Computed values

r2SCAN+SOC predicts that a neutral P vacancy (site 1 of 2) in In2PSb (space group P1) (36-atom cell, from the pure elements) (remark: doubtful: it includes the strain energy of another functional's geometry) has a formation energy of 2.07 eV.

HSE06 gives a neutral Cs vacancy in Cs2TiSb2 (space group Ibam) (30-atom cell) a calculated widest gap near the Fermi level of 0.604 eV and a calculated gap between filled and empty levels of 0.000 eV.

GAM predicts that a (100)-oriented In2PAs surface (space group Pca2_1) (3.6 Å thick film) (remark: doubtful: it includes the strain energy of another functional's geometry) has a surface energy of 0.13 J/m2.

PBEsol gives Sr2Ca2FePtO8 (space group Amm2) a volume of 12.8 Å³/atom.

PBEsol predicts that the neutral K self-interstitial (K_i) in K3CuC4N4 (space group R3c) (48-atom simulation cell) has a largest shift of a host atom of 0.822 Å.

HSE06 predicts that the (010) surface of MnFe2Co3 (space group Cmmm) (12.0 Å film) (remark: doubtful: it includes the strain energy of another functional's geometry) has a surface energy of 1.75 J/m2.

PBEsol+D3(BJ) predicts that a (100)-oriented AlB2P2As surface (space group I-4m2) (8.6 Å thick film) has a work function of 4.94 eV.

r2SCAN gives a (110)-oriented Si2C surface (space group P2/m) (7.7 Å thick film) a work function of 4.47 eV.

HISS+SOC predicts that a (11-20)-oriented Ta3MoGa2C2 surface (space group P3m1) (4.6 Å thick film) (remark: doubtful: it includes the strain energy of another functional's geometry) has a surface energy of 2.72 J/m2.

PET-OMat-S (machine-learned potential) predicts that Fe substituting for In (site 5 of 6) in In8P5As3 (space group Cm) (1 in 16) has a substitution energy of 1.48 eV.

PBEsol predicts that the neutral F self-interstitial (F_i) in CsAgZrF6 (space group P312) (27-atom simulation cell) has a net spin moment of the cell of 1 μB and a largest spin moment on one atom of 0.456 μB.

GFN1-xTB (tight binding) predicts that a neutral C vacancy (site 3 of 6) in Si2C3 (space group Cm) (50-atom cell) has a calculated widest gap near the Fermi level of 0.675 eV and a calculated gap between filled and empty levels of 0.281 eV.